First-principles data

formula & measured & theory & remark & result \\
\hline
interface between In and InP (001) & In on InP: Schottky barrier for electrons = 0.35 eV (single crystal, (110) face, n-type, clean UHV-cleaved surface, I-V) & r²SCAN with HSE06 band edges & this method failed a lab check: a barrier's change between two contacts on one III–V crystal; this method failed a lab check: a barrier's change between two nitrides or other such compounds on Si or Ge & electron barrier 0.41 eV; hole barrier 0.92 eV \\
W$_{2}$B (101) [I4/mcm] deposited on NbAs$_{2}$ (10-1) [C2/m] & - & r²SCAN+rVV10 & - & work of separation 2.96 J/m²; shortest distance across 2.35 Å; contact potential -0.66 eV \\